First-principles data

CdMnSeTe (R3m), -1% uniaxial strain along [0001]
functional: DFT (LDA)
remark: not the ground state
volume: 28.1 Å³ per atom

Ge4 Se1 Te3, two-dimensional crystal
functional: DFT-PBE
electron affinity: 3.41 eV

rhombohedral O3 Sc1 Y1 (R3c), -2.25% [0001] uniaxial strain
functional: DFT-r2SCAN
lattice constant a: 5.597 Å
lattice constant c: 14.09 Å
density: 4.740 g/cm³
mean distance to the nearest neighbour: 2.103 Å
shortest distance from O to its first shell of neighbours: 2.070 Å
longest distance from O to its first shell of neighbours: 2.362 Å
experiment: unstrained O3 Sc1 Y1 (perovskite, Pnma): density 4.931 g/cm³ (from unit-cell volume)

MgAl2ZrO6 (P4/mmm)
functional: DFT (LDA)
hole mass (harmonic mean over directions): 1.802 m_e

monoclinic Ni3 Pt1 Si4 (Pm), shear strain of +6.75% between the [100] and [010] directions
functional: DFT (LDA)
calculated band gap: 0.00 eV

trigonal Al2 As1 N1 (P3m1)
functional: DFT-r2SCAN
remark: doubtful: it includes the strain energy of another functional's geometry
energy of formation: -0.46 eV per atom

cubic perovskite BaNbO3 (Pm-3m)
functional: DFT-PBE
Poisson's ratio (Hill average): 0.268
longitudinal speed of sound in a polycrystal: 6.677 km/s
transverse speed of sound in a polycrystal: 3.762 km/s
elastic Debye temperature: 516.0 K

orthorhombic Ga1 In3 Se2 Te2 (F222), (010) plane strained biaxially by -0.75%
functional: DFT-PBE
lattice constant a: 7.001 Å
lattice constant b: 11.76 Å
lattice constant c: 11.71 Å
density: 5.700 g/cm³
mean distance to the nearest neighbour: 2.913 Å
shortest distance from In to its first shell of neighbours: 2.656 Å

orthorhombic Hf1 O4 Sn1 (Cmmm)
functional: vdW-DF
volume: 13.2 Å³ per atom

tetragonal Ga1 In3 Te4 (I422)
functional: DFT-PBEsol
lattice constant a: 8.171 Å
lattice constant c: 7.045 Å
density: 6.527 g/cm³
mean distance to the nearest neighbour: 2.987 Å

trigonal S5 Se3 Zn8 (P3m1)
functional: DFT-PBEsol
mean electron mass: 0.14 electron masses

rhombohedral Al1 Ga1 O3 (R32), shear strain of +3% between the [11-20] and [1-100] directions
functional: PET-OMat-S (machine-learned potential)
energy relative to the unstrained cell: 3.243 meV/atom
shear stress: 3.655 GPa